Simulation summary

rev-vdW-DF2//r2SCAN+rVV10 gives an inhibitor layer of hexamethyldisilazane (bound by SiMe3(NHSiMe3) → Si2C6H18N* + ½ H2) on clean Cu(111) surface (1.48 nm² cell) (remark: r2SCAN+rVV10 missed its lab check on layers' densities and losses; the full layer is unfavourable at 200 °C and 100 Pa; this layer may not form) a ΔE per molecule added, θ = 2 → 2.7 nm⁻² of 0.25 eV and a ΔE per molecule added, θ = 2.7 → 3.4 nm⁻² of 2.45 eV.

r2SCAN+rVV10 gives an inhibitor layer of pyridine (bound by pyridine → pyridine*) on amorphous HfO2 with 6.7×10¹⁴ OH/cm² (1.19 nm² cell) (remark: this method missed its lab check on layers' densities and losses; one patch of a glass that a learned potential made; this layer may not form) a ΔE per molecule added, θ = 0 → 0.8 nm⁻² of -1.37 eV.

rev-vdW-DF2//r2SCAN+rVV10 predicts that an inhibitor layer of trimethoxy(phenyl)silane (bound by SiPh(OMe)3 → SiC9H13O3* + ½ H2) on clean Mo(110) surface (1.54 nm² cell) (remark: r2SCAN+rVV10 missed its lab check on layers' densities and losses) has a ΔE per molecule added, θ = 0 → 0.7 nm⁻² of -3.94 eV, a ΔE per molecule added, θ = 0.7 → 1.3 nm⁻² of -3.52 eV and a ΔE per molecule added, θ = 1.3 → 2 nm⁻² of -0.85 eV.

BEEF-vdW on rev-vdW-DF2 geometries predicts that an ordered monolayer of the phosphonic acid C6H7O3P (R-PO(OH)2 → RPO3H* + H*, R = phenyl, H* on a surface anion) on bare α-Al2O3(0001) (remark: not checked against measurements; a small difference, which magnifies errors; at one density or more, protons moved, so the layer isn't quite the equation's product; at one density or more, includes a rearrangement of the surface) has an energy change per molecule added on taking the packing density from 2.56 to 3.41 per nm² (negative if energy is released) of -1.7 eV and an energy change per molecule added on taking the packing density from 3.41 to 5.11 per nm² (negative if energy is released) of -1.4 eV.

optB88-vdW on rev-vdW-DF2 geometries predicts that an ordered monolayer of the silanetriol C8H20O3Si (O-H* + R-Si(OH)3 → O-Si(OH)2R* + H2O, R = octyl) on hydroxylated α-cristobalite SiO2(101) with 4.9 OH/nm² as single silanols (remark: not checked against measurements; the silanes aren't cross-linked; a small difference, which magnifies errors) has an energy change per molecule added on taking the packing density from 2.45 to 4.90 per nm² (negative if energy is released) of -1.5 eV.

r2SCAN+rVV10 gives an inhibitor layer of N,N-dimethylaniline (bound by PhNMe2 → C8H10N* + ½ H2) on clean W(110) surface (1.48 nm² cell) (remark: this method missed its lab check on layers' densities and losses) a ΔE per molecule added, θ = 0 → 0.7 nm⁻² of -3.49 eV, a ΔE per molecule added, θ = 0.7 → 1.3 nm⁻² of -3.32 eV and a ΔE per molecule added, θ = 1.3 → 2 nm⁻² of -2.62 eV.